Simulation summary

Task: estimate the rev-vdW-DF2 result for an ordered monolayer of the phosphonic acid C12H27O3P (R-PO(OH)2 → RPO3H* + H*, R = dodecyl, H* on a surface anion) on clean GaN(10-10) surface (packing density 2.43 molecules/nm², 2 per supercell) (remark: this kind of calculation missed its lab check; such tilts were far too large; protons moved, so the layer isn't quite the equation's product).
Answer: mean θ_tilt (tail axis to surface normal) 63.5 °